First-principles data

Ge₅S₄Te (C2/m) was studied in GGA-PBEsol, where its E_f equals -0.22 eV atom⁻¹.

PtNiSi (P3m1) was studied in GGA-PBEsol, where its E_f equals -0.58 eV atom⁻¹.

As₅B₄Ga (Cm) was studied in DFT-LDA, where its E_f equals 0.00 eV atom⁻¹.

Within r2SCAN+SOC, AsGa₃InP₃ (R3m) is found to have an E_f of -0.43 eV atom⁻¹.

Within GGA-PBEsol, NiV₅ (P2/m) (remark: doubtful: it relaxed to a cell whose proportions differ from the given one's by over 8%) is found to have an E_f of -0.07 eV atom⁻¹.

Within GGA-PBEsol, ScZrNi2 (P4/mmm) is found to have an E_f of -0.43 eV atom⁻¹.

C₄Ge₂Pb₅Sn (P1) was studied in r2SCAN meta-GGA, where its E_f equals 1.01 eV atom⁻¹.

LiTeO3F (C2/m) was studied in r2SCAN meta-GGA (remark: doubtful: it includes the strain energy of another functional's geometry), where its E_f equals -1.47 eV atom⁻¹.

B₆NbW₂ (R-3m) was studied in HSE06 hybrid DFT, where its E_f equals -0.33 eV atom⁻¹.

Within r2SCAN+D3(BJ), CsRb2InI6 (R3) (remark: doubtful: it includes the strain energy of another functional's geometry) is found to have an E_f of -1.48 eV atom⁻¹.

Within rVV10, SeTeTi (Cm) is found to have an E_f of -0.86 eV atom⁻¹.

Within GGA-PBEsol, Ba₂SSe₃Sr₂ (Pmmm) is found to have an E_f of -2.07 eV atom⁻¹.

Within r2SCAN meta-GGA, Cd₃HgSTe₃ (P3m1) is found to have an E_f of -0.50 eV atom⁻¹.

La2Ni2SiAs (P-6m2) was studied in HSE06 hybrid DFT, where its E_f equals -0.99 eV atom⁻¹.

Within SevenNet-0 (machine-learned potential), CdPPd₅ (P4/mmm) is found to have an E_f of -0.46 eV atom⁻¹.

CGa₂Sc₆ (Fm-3m) was studied in SCAN (remark: doubtful: it includes the strain energy of another functional's geometry), where its E_f equals -0.60 eV atom⁻¹.